Ag2MgGeS4 (I-4) by r2SCAN → lattice thermal conductivity along the a axis at 300 K from the Boltzmann transport equation with r2SCAN 0.70 W m-1 K-1, lattice contribution to the thermal conductivity along b at 300 K (Boltzmann transport, r2SCAN meta-GGA) 0.70 W m-1 K-1, r2SCAN BTE lattice thermal conductivity along c at 300 K 0.59 W m-1 K-1, thermal-conductivity-weighted median phonon mean free path at 300 K from r2SCAN BTE calculations 6.7 nm, directionally averaged lattice thermal conductivity κl at 300 K for a monoisotopic composition (Peierls–Boltzmann equation, r2SCAN) 0.67 W m-1 K-1, proportion of heat-carrying phonon scattering due to four-phonon interactions in an r2SCAN BTE calculation at 300 K 32.0 %
Al2CS (I-42d) by r2SCAN+rVV10 → lattice thermal conductivity along the a axis at 300 K from the Boltzmann transport equation with r2SCAN 63.49 W m-1 K-1, lattice contribution to the thermal conductivity along b at 300 K (Boltzmann transport, r2SCAN meta-GGA) 63.49 W m-1 K-1, r2SCAN BTE lattice thermal conductivity along c at 300 K 70.84 W m-1 K-1, thermal-conductivity-weighted median phonon mean free path at 300 K from r2SCAN BTE calculations 133.3 nm, directionally averaged lattice thermal conductivity κl at 300 K for a monoisotopic composition (Peierls–Boltzmann equation, r2SCAN) 67.13 W m-1 K-1, proportion of heat-carrying phonon scattering due to four-phonon interactions in an r2SCAN BTE calculation at 300 K 5.2 %